| Crystal | System | Theory | Remark | ε(+2/+1) − E_VBM, Si [eV] | ε(+1/0) − E_VBM, Si [eV] |
|---|---|---|---|---|---|
| V_O near the SiO2/Si(110) interface | a-SiO2 side, 2.6 Å from interface 2, site with 2 Si nearest neighbors | TASK | one site in one model; one charge is only metastable; the carrier is trapped on other atoms nearby; its rebonding leaves an atom further out short of a bond; the same calculation in HSE06 missed its lab check | -0.06 | -1.43 |